Formula	Space group	Functional	Energy of formation [eV per atom]
monoclinic Ag1 Mn1 O2	C2/m, #12	r2SCAN+U	-1.33